Calculated properties

compound & system & functional & remark & transition-state energy relative to the adsorbed reactant [eV] \\
\hline
the reaction SiClN(C(CH3)(NCH(CH3)2))(CH(CH3)2)* → iPr-amd* + SiCl* on Si-terminated CoSi2(111) & iPr-amd: N,N'-diisopropylacetamidinate & rev-vdW-DF2 & this method missed its lab check & 1.22 \\
reaction Ta((CH3)3CN)(N(CH3)2)2* → Ta(N(CH3)2)2* + (CH3)3CN* on Si-terminated TaSi2(10-12) & - & rev-vdW-DF2 & this method missed its lab check & 1.39 \\